Compound & Symmetry & Case & Functional & Lowest ω_opt(Γ) (< 0 if imaginary) [1/cm] \\
\hline
Ti3P4 & Pnma, no. 62 & - & PET-OMat-S (machine-learned potential) & 35.26 \\
SrMnCoP2 & I-4m2, no. 119 & constrained to the SrMnIrP2 lattice & PBEsol & 103.7 \\
ordered LaIn0.5Ga1.5Al2 & Amm2, no. 38 & uniaxially strained by +0.8% along [001] & PBEsol & 70.29 \\
ordered ZrW0.5Mo1.5 & R-3m, no. 166 & - & HSE06 & 160.3 \\